{"compound": "amorphous indium-gallium oxide (1:2 In:Ga)", "system": "O atom (bonded to 1 In and 2 Ga; 3.48 Å from the defect) (the higher in coupling of 2 such) at an O vacancy (charge 0; the missing O was bonded to 3 Ga; nearest metals Ga at 1.6 Å, Ga at 2.0 Å, Ga at 2.1 Å, In at 3.3 Å and Ga at 3.4 Å)", "method": "r2SCAN", "remark": "such values missed their lab check; a learned potential made the glass; includes a lasting rearrangement of the glass", "quadrupole coupling C_Q of ¹⁷O [MHz]": 4.23, "field-gradient asymmetry η": 0.86}
{"compound": "one Zr adatom at the triangular-microfaceted B step of the Pd(111) surface", "method": "RPBE", "remark": "the same calculation in r2SCAN+rVV10 missed its lab check on metal adatoms; the adatom is metastable, as it's lower once it enters or rearranges the surface; the slab's magnetism may be an artefact", "adsorption energy at the step's foot, from the free atom (negative if bound) [eV]": -7.777}
{"compound": "alpha-Al2O3", "space_group": "R-3c", "system": "Re on Al's site, net spin 0 μB at charge +4 and 1 μB at charge +3", "method": "HSE06", "remark": "an unsure charge correction; such values missed their lab check", "emission width at 0 K (electron capture at charge +4) [eV]": 0.68}
{"compound": "hydroxylated β-Ga2O3(010) with 5.8 terminal and 5.8 bridging OH/nm²", "system": "reaction OH* + H2S → SH* + H2O (surface group's replacement), 1.37 nm² supercell", "method": "transition-state theory on HSE06-D3(BJ)//r2SCAN+rVV10", "remark": "not checked against measurements; the barrier may be largely the molecule's release from another site", "log10 of the rate of crossing the barrier in s⁻¹ (from the gas at 1 Torr, per free site, 100 °C)": 4.7, "log10 of the rate of crossing the barrier in s⁻¹ (from the gas at 1 Torr, per free site, 200 °C)": 4.1, "log10 of the rate of crossing the barrier in s⁻¹ (from the gas at 1 Torr, per free site, 300 °C)": 3.8, "log10 of the rate of crossing the barrier in s⁻¹ (from the gas at 1 Torr, per free site, 400 °C)": 3.5, "log10 of the rate constant of crossing the barrier in s⁻¹ (from the adsorbed state, 100 °C)": 8.6, "log10 of the rate constant of crossing the barrier in s⁻¹ (from the adsorbed state, 200 °C)": 9.5}